Compound & Method & Energy difference ΔE with respect to the fluorite structure [meV/atom] \\
\hline
t-ZrO$_2$ & DFT (PBE) & -34.51 \\
rutile HfO$_2$ & DFT (LDA) & 31.38 \\